Calculated properties

- an Al vacancy near the interface of SiO2 on the polar faces of Al0.25Ga0.75N, 3.9 Å into the Al0.25Ga0.75N from interface 2, the N face, (000-1), of Al0.25Ga0.75N against SiO2, at a site bonded to 4 N: DFT (r2SCAN) (remark: one site in one model; a metastable level in HSE06; the defect moves or rebonds away from this site; not converged with the cell's size; the same calculation in HSE06 missed its lab check) (+3/+2) charge transition level above the VBM of Al0.25Ga0.75N 0.64 eV
- N vacancy in the near-interface region of Si3N4 on polar-face Al0.25Ga0.75N, interface 1 (Si3N4 against metal-polar (0001) Al0.25Ga0.75N), 1.4 Å into Al0.25Ga0.75N, bonded to 4 Ga: HISS (remark: one site in one model; the same calculation in HSE06 missed its lab check) (+3/+1) charge transition level above the VBM of Al0.25Ga0.75N 1.08 eV, (+1/0) charge transition level above the VBM of Al0.25Ga0.75N 3.81 eV, (0/-1) charge transition level above the VBM of Al0.25Ga0.75N 4.02 eV